First-principles data

product complex for the gas-phase ligand-exchange reaction NbBr5 + Al(C2H5)3 → Nb(C2H5)Br4 + Al(C2H5)2Br, in the singlet electronic state; ωB97X-D3(BJ); ΔS(298 K, 1 bar) relative to separated reactants -193.9 J/(mol K); length of the additional Nb-H bond between the two reactants 2.34 Å; Mayer bond order (MBO) of the additional Nb–H bond linking the reactants 0.14; length of the additional Br-Al bond between the two reactants 2.45 Å; Mayer bond order (MBO) of the additional Br–Al bond linking the reactants 0.58; Hirshfeld group charge Q of the atoms originating from the first reactant 0.08 e